Simulation summary

Calculations on Al2NiNb3N (No. 227) with r2SCAN meta-GGA yield an intraband plasma frequency of 1.70 eV, an RMS Fermi velocity of 1.88 ×10⁵ m/s and a ρ0λ product of 34.6 ×10⁻¹⁶ Ω m².

Calculations on AuCu2GeSe4 (No. 121) with r2SCAN meta-GGA yield a 3d-projected local density of states at the Fermi level per eV per copper atom of 0.64, a 5d-projected local density of states at the Fermi level per eV per gold atom of 0.57, a 4s-projected local density of states at the Fermi level per eV per germanium atom of 0.013, a 4p-projected local density of states at the Fermi level per eV per germanium atom of 0.062 and a 4p-projected local density of states at the Fermi level per eV per selenium atom of 0.71.